DFT results

Crystal  Space group  Theory  Height of the branch point above the valence-band top [eV]
Cd5SeS4  No. 82  an estimate of the branch point (r²SCAN)  1.45
Ca2Sn3O8  No. 12  an estimate of the branch point (r²SCAN)  3.05
InAl3P4  P-43m  an estimate of the branch point (r²SCAN+rVV10)  0.88
Ba2GeTe2Se2  No. 11  an estimate of the branch point (r²SCAN+rVV10)  0.75
BaS3  P-421m  an estimate of the branch point (r²SCAN)  0.62
MgZnS2  No. 115  an estimate of the branch point (r²SCAN)  2.06
Sr3Ga2O6  No. 139  an estimate of the branch point (r²SCAN)  2.22
Ga2GeSe  No. 122  an estimate of the branch point (r²SCAN+rVV10)  0.22
B2AsP  No. 122  an estimate of the branch point (r²SCAN+rVV10)  0.03